Calculated properties

At the r2SCAN meta-GGA level, Nb3 Ru5 Ti2 (space group #123) (+3% shear, axes [001] and [110]) shows a density of states within about 0.2 eV of the Fermi level of 0.870 states/eV per atom, an energy relative to the unstrained cell of 3.337 meV/atom and a shear stress of 2.395 GPa.
At the r2SCAN meta-GGA level, Bi1 In4 S3 (space group #139) shows a density of 6.444 g/cm³, a mean distance to the nearest neighbour of 2.804 Å, a lattice constant a of 5.878 Å, a lattice constant c of 11.40 Å and a mean distance from the S site to its 6 nearest neighbours of 2.894 Å.
At the PET-MAD-S 1.6+D3(BJ) (machine-learned potential) level, Rb2CuRhF6 (space group Fm-3m) shows a longitudinal speed of sound in a polycrystal of 4.310 km/s, a transverse speed of sound in a polycrystal of 1.835 km/s and an elastic Debye temperature of 255.1 K.
At the DFT-LDA level, Ag1 F6 Rb2 Y1 (space group #225) shows a volume of 17 Å³ per atom.